Simulation summary

## Hf3Pd4Si4 (Immm)
SevenNet-l3i5 (machine-learned potential) results
remark: without LO-TO splitting
highest optical phonon frequency at Γ: 389 1/cm

## C28H14Br2N4 (#2)
r2SCAN+D3(BJ) results
remark: doubtful: the gap is so narrow that the bands may be crossed or inverted
theoretical direct band gap: 0.155 eV

## Pt2TiS2Se4 (#164)
LAK results
remark: doubtful: it includes the strain energy of another functional's geometry
formation enthalpy: -0.75 eV/atom

## RuCoTa (#194)
vdW-DF results
remark: doubtful: it includes the strain energy of another functional's geometry
formation enthalpy: -0.26 eV/atom

## HgAuCsO2 (#67)
DFT (PBEsol) results
cell volume per atom: 21.7 Å³/atom

## InCu2TlCl6 (#148)
N12 results
theoretical direct band gap: 1.478 eV

## Ni2Ag7 (#139), started as Immm
DFT (PBEsol) results
formation enthalpy: 0.07 eV/atom

## TaS2 (tantalum(IV) sulfide), freestanding sheet, +2.4% uniaxial strain in its plane, at right angles to a shortest lattice vector
WC results
work function: 6.07 eV

## Mo3Ti4 (#8), -1% biaxial strain in the (010) plane
EAM (force field) results
cell volume per atom: 16.5 Å³/atom

## ordered Zr0.5Ti0.5O2 (#109)
DFT (PBEsol) results
hole effective mass (harmonic mean over directions): 2.127 m_e

## NbAsO5 (niobyl arsenate) (#129)
DFT (PBEsol) results
elastic tensor component C33: 125.7 GPa
elastic tensor component C44: 43.44 GPa
ν_VRH: 0.283
longitudinal wave velocity of the polycrystalline aggregate: 6.247 km s⁻¹
S-wave velocity of the polycrystalline material: 3.437 km s⁻¹
θ_D from elastic constants: 485.3 K

## MgBe3Se4 (P-43m), +3% biaxial strain in the (001) plane, other dimensions held
B1WC results
theoretical E_g: 3.51 eV

## Cu2Rh5 (#71), on the lattice of Co5Cu2
HSEsol results
theoretical E_g: 0.00 eV

## CrNi12Sn3 (P4/mmm)
DFT (PBEsol) results
mean density of states in a window of roughly ±0.4 eV centred on E_F: 0.829 states/eV per atom
spin polarisation near the Fermi level: 27.63 %
highest spin moment of any atom: 1.582 μB

## GaCa2Se4 (#14)
DFT (r2SCAN) results
lowest optical phonon frequency at Γ (imaginary shown as negative): 29.01 1/cm

## Ta4VWMn2 (P4/mmm), +3% biaxial strain in the (001) plane, other dimensions held
PET-MAD-S 1.6 (machine-learned potential) results
energy relative to the unstrained structure: 42.46 meV/atom
average in-plane normal stress (+ tensile, − compressive): 14.35 GPa